Crystal  Symmetry  Case  Method  Remark  Result
GaNbSe4  P2/m  +1.6% biaxial strain in the (100) plane, other dimensions held  PBE+D3(BJ)  -  mean nearest-neighbor separation 2.567 Å; minimum distance from Ga to its nearest neighbors 2.545 Å; maximum first-shell Ga–neighbour separation r_max 2.788 Å
NiFe2  Cmme, No. 67  -  r2SCAN  -  magnetization M 2.0 μ_B/atom
Ru3ThSi2  P6/mmm, No. 191  -  LAK  doubtful: it includes the strain energy of another functional's geometry  E_f -0.8 eV per atom
Co2ReCrP2  Pmn2_1, No. 31  -  LDA  -  calculated Eg 0.0 eV
P2TeO8  Pnnm  -  PBE  -  lattice parameter along the a axis 7.040 Å; lattice parameter b 7.757 Å; lattice parameter c 5.206 Å; D_calc 3.710 g cm⁻³; mean nearest-neighbor separation 1.585 Å; minimum distance from O to its nearest neighbors 1.457 Å
PbSnTe3  R3m  -  r²SCAN+rVV10  -  density of states N(E) averaged over approximately EF ± 0.2 eV 0.401 states/eV per atom
Ga2Ti4CN  P-3m1, No. 164  -  PBEsol  -  calculated Eg 0.0 eV
Al7SrCaGe  P4mm, No. 99  -  rSCAN  doubtful: it includes the strain energy of another functional's geometry  E_f -0.3 eV per atom
Cu3Ag2Pt  Cm, No. 8  -  PBEsol  -  density of states N(E) averaged over approximately EF ± 0.2 eV 0.316 states/eV per atom
ordered AlAs0.5P0.5  P3m1, No. 156  -  GW (G0W0@LDA)  -  calculated Eg 2.2 eV
wurtzite cadmium(II) telluride  P6_3mc, No. 186  biaxial ε∥ = +1%, (11-20) plane  SevenNet-l3i5+D3(BJ) (machine-learned potential)  -  strain energy per atom 1.109 meV per atom; mean in-plane stress (negative in compression) 0.514 GPa
ordered MoS0.25SeTe0.75  Pm, No. 6  -  r2SCAN  -  calculated minimum direct band gap 0.860 eV
SnGe3  P-3m1  -1.6% biaxial strain in the (0001) plane  PET-OMat-S (machine-learned potential)  -  lowest zone-center optical phonon frequency (negative if imaginary) 36.14 cm⁻¹
Cu5Mo  P6_322, No. 182  -  PBE  -  atomic volume 13 Å³/atom
YInAlN3  P3m1  -  optB88-vdW  -  modulus of rigidity (Hill average) 71.87 GPa; VRH Young's modulus 189.6 GPa; elastic stiffness constant C11 287.7 GPa; elastic stiffness constant C12 147.6 GPa; elastic stiffness constant C13 84.64 GPa
AlAgRhRu  F-43m, No. 216  -  r2SCAN  -  density of states N(E) averaged over approximately EF ± 0.2 eV 1.104 states/eV per atom; average vF 3.111 10⁵ m/s